Calculated properties

Compound; Symmetry; Case; Theory; Result
Ba2CuO8P2; C2/m, monoclinic; -; r2SCAN meta-GGA; "maximum spin polarization of the current over all directions 0.0 %; largest altermagnetic band splitting 0.00 eV; average altermagnetic spin splitting 0.000 eV"
LaMoO6Sc; P2_12_12, orthorhombic; -; r2SCAN+rVV10; "mass density 5.35 g/cc; decomposition energy ΔEd (compound minus competing phases) 33 meV atom⁻¹; cohesion energy 6.68 eV per atom"
CoLa5Si4; P-1, triclinic; -; r2SCAN meta-GGA; calculated band gap 0.00 eV
Cs4F11Fe2Rb3; I4/mmm, tetragonal; -; r2SCAN+U; "largest atom-resolved magnetic moment 3.44 Bohr magnetons; magnetization 0.00 T; E(lowest non-FM order) − E(FM) -24 meV per magnetic atom"
ScVRe; Imma; no spin; r2SCAN meta-GGA; ΔHf -0.21 eV per atom
Mn2NiSi6; Cmmm, orthorhombic; no spin; DFT (PBE); V/N 12.9 Å^3/atom
LuRhSe3; Pnma, orthorhombic; -; r2SCAN meta-GGA; magnetization M 0.00 μ_B/atom
CaO2H2; P-3m1; -; DFT (PBE); magnetization M 0.00 μ_B/atom
Pt2SnTe2; C2/m, monoclinic; -; r2SCAN+rVV10; V/N 23.1 Å^3/atom
ScSi2Ti; Amm2, orthorhombic; -; r2SCAN meta-GGA; V/N 16.4 Å^3/atom
GdIr2Pt3; P6/mmm, hexagonal; -; r2SCAN meta-GGA; "mass density 17.55 g/cc; decomposition energy ΔEd (compound minus competing phases) 216 meV atom⁻¹; cohesion energy 6.33 eV per atom; density of states at the Fermi level 1.02 per eV per atom"
RbTiH4; P-4m2; -; r2SCAN meta-GGA; ΔHf -0.14 eV per atom